Calculated properties

Within HSE06, Fe on Ga's site next to Zn on Ga's site in wurtzite GaN (space group P63mc) (charge -1, spin 5/2, about Cs symmetry, nucleus: Ga with 4 N at 1.91 to 1.96 Å, 3.16 Å from the atom with the most spin, mean of 2 alike) (remark: the isotropic part lacks core polarization) is found to have a ⁶⁹Ga principal hyperfine coupling constant (smallest in magnitude) of 6.99 MHz, a ⁶⁹Ga A-tensor eigenvalue of intermediate magnitude of 7.72 MHz and a ⁶⁹Ga principal hyperfine coupling constant (largest in magnitude) of 11.3 MHz.